{"formula": "hexagonal gallium nitride", "case": "Ir incorporated on the Ga sublattice, charge 0, spin 1, about Cs symmetry, nucleus: Ga with 4 N at 1.93 to 1.96 Å, 3.2 Å from the atom with the most spin", "xc": "DD-PBE0 on HSE06 geometries", "quadrupole coupling eQVzz/h of ⁶⁹Ga [MHz]": 3.69, "net spin on the atom (in its Voronoi cell) [electrons]": 0.003}